DFT results

PBEsol run on ScTiAg (P4/nmm) finished: lowest optical-branch frequency at the BZ center (negative for an imaginary mode) = 76.85 cm⁻¹, e-ph resistivity at 300 K (I ∥ ab) = 36.66 uOhm cm, phonon resistivity ρ_ph parallel to c at T = 300 K = 61.82 uOhm cm, electron-phonon interaction constant lambda = 0.503, electronic MFP λ_e (T = 300 K) = 3.497 nm